DFT results

* CuSiSb2 [P4/mmm]: DFT-PBEsol E_f 0.4 eV per atom
* Pb3Ge7C2 [Cm]: DFT-PBEsol density of states N(E) averaged over approximately E_F ± 0.4 eV 0.327 states/eV per atom
* ordered In0.6Ga0.4P0.8As0.2 [R3m], uniaxially strained by +1.5% along [0001], zero transverse strain: DFT-PBE calculated minimum vertical band gap 0.186 eV
* ZnGa2S4 [Fd-3m]: PBE+D3(BJ) volume 18 Å³/atom
* ordered Hf0.5Ti0.5O2 [Cmmm]: DFT-r2SCAN volume 11 Å³/atom
* Co2Mo [Fd-3m], -0.75% uniaxial strain parallel to [001]: DFT-PBEsol net spin moment 0.4 μB/atom
* ordered Mg0.5Cd0.25Zn0.25Se [Pm], -1% uniaxial strain parallel to [100]: DFT-PBE lowest Γ-point phonon frequency excluding acoustic modes (imaginary reported as negative) 41.30 1/cm
* Co2HfSi [P4/mmm], uniaxially strained by +1% along [110], zero transverse strain: DFT-PBEsol calculated band gap 0.0 eV